With r2SCAN ΔSCF on r2SCAN+rVV10 geometries, we obtain for a B atom (bonded to 3 Cl, and to N of the surface) of intact adsorbed BCl3 on Si(100)-(2×1) with one NH2 and one H coadsorbed on each dimer in a non-alternating arrangement along the row (coverage 0.85 × 10¹⁴ cm⁻²) (remark: its lab check passed, but had no case like this) a B 1s BE (vs. E_vac of the adsorbate-free surface, one-point calibration to experiment) of 196.89 eV.